DD-PBE0 on HSE06 geometries gives the gallium-zinc pair (Ga_{Si}–Zn_{Si}) in c-Si (charge 0, spin 1/2, about Cs symmetry, nucleus: Si with 3 Si at 2.32 to 2.36 Å and 1 Zn at 2.39 Å, with the most spin, mean of 2 alike) (remark: probably depends on the cell's size) a local spin population from Voronoi analysis of 0.108 electrons.
r2SCAN on HSE06 geometries gives Zn on Si's site in 4H-SiC (P63mc) (4H polytype, charge -1, spin 1/2, on the hexagonal site of Si, about Cs symmetry, nucleus: Si with 4 C at 1.85 to 1.89 Å, 1.85 Å from the atom with the most spin) a local spin population from Voronoi analysis of 0.001 electrons.
DD-PBE0 on HSE06 geometries gives an oxygen vacancy defect (Vac_{O}) in baddeleyite-type HfO2 (charge +1, spin 1/2, on the O site with 3 Hf at a mean 2.08 Å, about C1 symmetry, nucleus: Hf with 6 O at 2.03 to 2.17 Å, 4.1 Å from the atom with the most spin) a local spin population from Voronoi analysis of 0.183 electrons.
hybrid DFT (HSE06) gives vanadium replacing silicon in low quartz (O2Si) (charge -1, spin 1, about C2 symmetry, nucleus: V with 4 O at 1.86 Å, part of the defect and with the most spin) a local spin population from Voronoi analysis of 1.816 electrons, a s-projected spin magnetization within the atom's PAW sphere of 0.010 electrons, an integrated p spin density inside the atomic PAW sphere of 0.009 electrons and a Nd↑ − Nd↓ in the atom's PAW sphere of 1.803 electrons.